Computed values

r2SCAN+rVV10 shifted to the HSE06 gap gives NaTl3Pa2Te6 (space group C2/m, #12) a refractive index at 589 nm approximately along c* of 3.08, an index of refraction at 589 nm along a principal axis tilted 7° from b of 3.17 and a refractive index for 589 nm light polarised at an angle of 8° to the a-axis of 3.35.
r2SCAN+rVV10 shifted to the HSE06 gap gives K2BaNpS4 (space group P2/m, #10) a n(589 nm) at 35° from c of 2.05, a refractive index n_b at 589 nm of 2.26 and a refractive index for 589 nm light polarised at an angle of 17° to the a-axis of 2.28.